CaZn2O3 in I-4m2, No. 119 by HSE06@PBE => calculated band gap 3.17 eV
Cs2AgBiCl6 double perovskite in Fm-3m, No. 225, -2.25% biaxial strain parallel to (001), zero out-of-plane strain by DSH => calculated band gap 3.82 eV; vs measured: unstrained Cs2AgBiCl6 (double perovskite, Fm-3m): band gap 2.77 eV